{"formula": "Al20Cr2Ca(111) slab", "sg": "Fd-3m, No. 227", "case": "terminated by Ca over 3 Al", "xc": "r2SCAN meta-GGA", "work function [eV]": 3.52}
{"formula": "Ga3ZnCa4(001) slab", "sg": "Pmm2, No. 25", "case": "terminated by Ca over Zn", "xc": "r2SCAN meta-GGA", "work function [eV]": 2.80}
{"formula": "InNi2Ho2(010) slab", "sg": "Cmmm, No. 65", "case": "terminated by Ho over Ni", "xc": "r2SCAN meta-GGA", "work function [eV]": 2.88}
{"formula": "A15 Mo3Si(110) slab", "sg": "Pm-3n, No. 223", "case": "terminated by Mo over Mo and Mo", "xc": "r2SCAN meta-GGA", "work function [eV]": 3.84}
{"formula": "PtNi3Si4(001) slab", "sg": "Pm, No. 6", "case": "terminated by Si over Pt", "xc": "r2SCAN meta-GGA", "work function [eV]": 4.79}
{"formula": "Sn6V6Ho(10-11) slab", "sg": "P6/mmm, No. 191", "case": "terminated by 2 Sn over 3 V", "xc": "r2SCAN meta-GGA", "work function [eV]": 4.41}
{"formula": "SnCu2O3(051) slab", "sg": "Imm2, No. 44", "case": "terminated by Sn (out of SnO) over O", "xc": "r2SCAN meta-GGA", "work function [eV]": 4.73}
{"formula": "Hf3Si(110) slab", "sg": "Pm-3m, No. 221", "case": "terminated by HfSi over 2 Hf", "xc": "r2SCAN meta-GGA", "work function [eV]": 3.67}
{"formula": "ScNi2Si2", "sg": "I4/mmm", "case": "(101) surface, ending in Sc over Ni", "xc": "r2SCAN meta-GGA", "work function [eV]": 2.91}
{"formula": "Ga2Ce(10-11) slab", "sg": "P6/mmm, No. 191", "case": "terminated by Ga over Ce", "xc": "r2SCAN meta-GGA", "work function [eV]": 3.64}
{"formula": "W2Zr(110) slab", "sg": "Fd-3m, No. 227", "case": "terminated by W over ZrW", "xc": "r2SCAN meta-GGA", "work function [eV]": 3.64}
{"formula": "cubic diamond (C)", "case": "(111) surface plane, terminated by C over C", "xc": "r2SCAN meta-GGA", "work function [eV]": 4.88, "experimental value": "C (diamond, Fd-3m): work function = 4.8 eV (photoelectric)"}
{"formula": "Bi3Sr5(0001) slab", "sg": "P6_3/mcm, No. 193", "case": "terminated by 2 Sr over Sr3Bi3", "xc": "r2SCAN+rVV10", "work function [eV]": 2.66}
{"formula": "Ni2CaP2(001) slab", "sg": "I4/mmm, No. 139", "case": "terminated by Ca over P", "xc": "r2SCAN meta-GGA", "work function [eV]": 2.36}
{"formula": "ZrSb2", "sg": "Pnnm", "case": "(110) surface, ending in half a plane of Sb over Sb", "xc": "r2SCAN meta-GGA", "work function [eV]": 4.55}
{"formula": "KEuCu2Te4", "sg": "P4mm", "case": "(001) surface, ending in half a plane of K over 2 Te", "xc": "r2SCAN+rVV10", "work function [eV]": 1.45}
{"formula": "Mg9Si5", "sg": "P63/m", "case": "(10-10) surface, ending in half a plane of Si over 3 Mg", "xc": "r2SCAN meta-GGA", "work function [eV]": 3.84}
{"formula": "SrAs3(110) slab", "sg": "C2/m, No. 12", "case": "terminated by As over Sr", "xc": "r2SCAN+rVV10", "work function [eV]": 3.84}
{"formula": "Sc5Ge2Te2", "sg": "Cmce", "case": "(110) surface, ending in half a plane of Sc over Sc and Ge", "xc": "r2SCAN meta-GGA", "work function [eV]": 3.03}
{"formula": "IrBiO4(10-1) slab", "sg": "P2_1/c, No. 14", "case": "terminated by Bi over IrO", "xc": "r2SCAN meta-GGA", "work function [eV]": 5.10}
{"formula": "SrPd2As2", "sg": "I4/mmm", "case": "(001) surface, ending in As over 2 Pd", "xc": "r2SCAN meta-GGA", "work function [eV]": 4.86}
{"formula": "NiLa3(010) slab", "sg": "Pnma, No. 62", "case": "terminated by La over LaNi", "xc": "r2SCAN meta-GGA", "work function [eV]": 2.71}
{"formula": "ZrMnIr", "sg": "Imma", "case": "(101) surface, ending in half a plane of Zr over MnIr2", "xc": "r2SCAN meta-GGA", "work function [eV]": 3.61}
{"formula": "Al8ZnNi6(10-11) slab", "sg": "R-3, No. 148", "case": "terminated by a half layer of Zn over Ni", "xc": "r2SCAN meta-GGA", "work function [eV]": 4.24}
{"formula": "B2 TlYb(111) slab", "case": "terminated by Tl over Yb", "xc": "r2SCAN meta-GGA", "work function [eV]": 3.98}
{"formula": "Ti(010) slab", "sg": "Cmcm, No. 63", "case": "terminated by Ti over Ti and Ti", "xc": "r2SCAN meta-GGA", "work function [eV]": 3.67, "experimental value": "Ti (hcp, P63/mmc): work function = 4.33 eV"}
{"formula": "Zn2Sc(0001) slab", "sg": "P6_3/mmc, No. 194", "case": "terminated by a half layer of Sc over 3 Zn", "xc": "r2SCAN meta-GGA", "work function [eV]": 3.06}
{"formula": "La5Sb3", "sg": "P63/mcm", "case": "(10-10) surface, ending in La over La and Sb", "xc": "r2SCAN+rVV10", "work function [eV]": 2.88}
{"formula": "Zr3Se", "sg": "P42/n", "case": "(001) surface, ending in Zr (out of ZrSe) over Se (out of ZrSe) and Zr", "xc": "r2SCAN meta-GGA", "work function [eV]": 3.55}
{"formula": "B1 YAs(111) slab", "case": "terminated by a half layer of Y over As", "xc": "r2SCAN meta-GGA", "work function [eV]": 1.90}
{"formula": "GaAuZr(10-10) slab", "sg": "P-6m2, No. 187", "case": "terminated by Ga over Zr", "xc": "r2SCAN meta-GGA", "work function [eV]": 4.84}
{"formula": "IrFeBiO6(0001) slab", "sg": "P-31c, No. 163", "case": "terminated by a half layer of Fe over 3 O", "xc": "r2SCAN meta-GGA", "work function [eV]": 7.01}